Computed values

Si dangling bond (backed by three C) with N in place of the Si near the interface of SiO2 on the polar faces of 4H-SiC (model 2), in the 4H-SiC, 0.8 Å away from interface 1 with SiO2, Si face (0001)
functional: DFT-HSE06
remark: one site in one model
total spin moment in charge state +2: 0.00 Bohr magnetons
nearest-neighbour distance of the N atom (N–C), q = +2: 1.458 Å
atomic charge of N in the intrinsic atomic orbital basis, charge state +2: 0.11 e

a-HfO2 with F (reconstructed), recoil ejection of F from the surface, outward normal impulse on an outermost fluorine atom bound to 1 surface hafnium atom, 1.19 nm² simulation cell at 0 K
functional: PBEsol on r2SCAN geometries
remark: not checked against measurements; a learned potential made the glass
frozen-geometry removal energy E_rem of neutral F: 7.63 eV